θ-TaN (#187), dilute Pd solute | r2SCAN meta-GGA (remark: it replaces Ta; with a chemical potential of -1.59 eV for the replaced atom) | ΔH_sol (elemental solute reference) 2.64 eV
tetragonal TiAl3 (#139), dilute Bi solute | r2SCAN meta-GGA (remark: it replaces Al; with a chemical potential of -0.34 eV for the replaced atom) | ΔH_sol (elemental solute reference) 1.19 eV
hexagonal MgNi3B2 (#181), dilute Si solute | r2SCAN meta-GGA (remark: it replaces B; with a chemical potential of -0.82 eV for the replaced atom) | ΔH_sol (elemental solute reference) -0.23 eV
tetragonal V5S4 (#87), dilute Al solute | r2SCAN meta-GGA (remark: it replaces S; with a chemical potential of -2.64 eV for the replaced atom) | ΔH_sol (elemental solute reference) 0.66 eV
cubic Re3As7 (#229), dilute Mo solute | r2SCAN meta-GGA (remark: it replaces Re; with a chemical potential of -0.35 eV for the replaced atom) | ΔH_sol (elemental solute reference) -1.53 eV
hexagonal YMg2Cu9 (#194), dilute Se solute | r2SCAN meta-GGA (remark: it replaces Cu; with a chemical potential of -0.1 eV for the replaced atom) | ΔH_sol (elemental solute reference) -0.97 eV
TaW (Fd-3m), dilute Mo solute | r2SCAN meta-GGA (remark: it replaces Ta; with a chemical potential of -0.03 eV for the replaced atom) | ΔH_sol (elemental solute reference) -0.31 eV
face-centered cubic Au, dilute Ge solute | r2SCAN meta-GGA (remark: it replaces Au) | ΔH_sol (elemental solute reference) 0.65 eV | enthalpy of dissolution per solute atom at saturation 0.65 eV | volume change ΔV 0.8 Å³ per solute atom | maximum binding energy between the solute and a neighbouring vacancy 0.13 eV
long-period superstructure ε-Cu3Sn, dilute Ge solute | r2SCAN meta-GGA (remark: it replaces Sn; with a chemical potential of 0.0 eV for the replaced atom) | ΔH_sol (elemental solute reference) 0.09 eV
hexagonal ZrMn6Ge6 (#191), dilute Mo solute | r2SCAN meta-GGA (remark: it replaces Mn; with a chemical potential of -0.31 eV for the replaced atom) | ΔH_sol (elemental solute reference) 0.08 eV
orthorhombic TiB (#62), dilute O-on-B substitution | r2SCAN meta-GGA (remark: with a chemical potential of -1.79 eV for the replaced atom) | ΔH_sol (elemental solute reference) -3.26 eV
Ti3AlC2 MAX phase, dilute Ir solute | r2SCAN meta-GGA (remark: it replaces Al; with a chemical potential of -0.78 eV for the replaced atom) | ΔH_sol (elemental solute reference) -0.52 eV
Y3Ag2Al7 (R-3m), dilute Sn solute | r2SCAN meta-GGA (remark: it replaces Al; with a chemical potential of -0.44 eV for the replaced atom) | ΔH_sol (elemental solute reference) -0.01 eV
antiperovskite Ti3AlN, dilute Mo solute | r2SCAN meta-GGA (remark: it replaces Al; with a chemical potential of -0.78 eV for the replaced atom) | ΔH_sol (elemental solute reference) -0.20 eV
cubic Zr4BN3 (#221), dilute Nb-on-Zr substitution | r2SCAN meta-GGA (remark: with a chemical potential of -0.35 eV for the replaced atom) | ΔH_sol (elemental solute reference) 0.71 eV
tetragonal YZnSn2 (#129), dilute Ru solute | r2SCAN meta-GGA (remark: it replaces Zn; with a chemical potential of -0.14 eV for the replaced atom) | ΔH_sol (elemental solute reference) 0.02 eV
L10 CoPt, dilute Ni solute | r2SCAN meta-GGA (remark: it replaces Co; with a chemical potential of -0.1 eV for the replaced atom) | ΔH_sol (elemental solute reference) -0.17 eV
stannite-type Cu2HgSnSe4, dilute Y solute | r2SCAN meta-GGA (remark: it replaces Sn; with a chemical potential of -0.57 eV for the replaced atom) | ΔH_sol (elemental solute reference) -3.48 eV
LaRhSn2 (Cmcm), dilute Ru solute | r2SCAN meta-GGA (remark: it replaces Rh; with a chemical potential of -1.02 eV for the replaced atom) | ΔH_sol (elemental solute reference) 0.13 eV
rhombohedral Ti5Al2C3 (#166), dilute Zr solute | r2SCAN meta-GGA (remark: it replaces Ti; with a chemical potential of -0.66 eV for the replaced atom) | ΔH_sol (elemental solute reference) -0.26 eV
rhombohedral CaIr3Si7 (#167), dilute Co solute | r2SCAN meta-GGA (remark: it replaces Ir; with a chemical potential of -2.0 eV for the replaced atom) | ΔH_sol (elemental solute reference) -0.63 eV
rhombohedral Mo3S4 (#148), dilute Cu solute | r2SCAN meta-GGA (remark: it replaces S; with a chemical potential of -1.47 eV for the replaced atom) | ΔH_sol (elemental solute reference) 1.61 eV
ZrTi3N4 (Pm-3m), dilute La solute | r2SCAN meta-GGA (remark: it replaces Ti; with a chemical potential of -2.86 eV for the replaced atom) | ΔH_sol (elemental solute reference) 0.18 eV
B2 CoAl, dilute Mn solute | r2SCAN meta-GGA (remark: it replaces Al; with a chemical potential of -1.07 eV for the replaced atom) | ΔH_sol (elemental solute reference) 0.02 eV
Ti2AlC MAX phase (#194), dilute Ru solute | r2SCAN meta-GGA (remark: it replaces Al; with a chemical potential of -0.83 eV for the replaced atom) | ΔH_sol (elemental solute reference) 0.39 eV
chi-WCo3, dilute Ba solute | r2SCAN meta-GGA (remark: it replaces W; with a chemical potential of 0.0 eV for the replaced atom) | ΔH_sol (elemental solute reference) 5.44 eV
tetragonal YNi2Ge2 (#139), dilute Ga solute | r2SCAN meta-GGA (remark: it replaces Ge; with a chemical potential of -0.95 eV for the replaced atom) | ΔH_sol (elemental solute reference) -0.65 eV
rock-salt TaC, dilute Ru solute | r2SCAN meta-GGA (remark: it replaces Ta; with a chemical potential of -1.38 eV for the replaced atom) | ΔH_sol (elemental solute reference) 1.89 eV
orthorhombic Mo2C (#60), dilute W solute | r2SCAN meta-GGA (remark: it replaces Mo; with a chemical potential of -0.08 eV for the replaced atom) | ΔH_sol (elemental solute reference) 0.06 eV
hexagonal Y3Mg7Ru (#194), dilute Rh solute | r2SCAN meta-GGA (remark: it replaces Ru; with a chemical potential of -0.75 eV for the replaced atom) | ΔH_sol (elemental solute reference) -1.66 eV
CaIrO3 (Cmcm), dilute Bi solute | r2SCAN meta-GGA (remark: it replaces Ca; with a chemical potential of -5.29 eV for the replaced atom) | ΔH_sol (elemental solute reference) -0.60 eV
cubic Eu3InO (#221), dilute As solute | r2SCAN+rVV10 (remark: it replaces In; with a chemical potential of -1.59 eV for the replaced atom) | ΔH_sol (elemental solute reference) -3.36 eV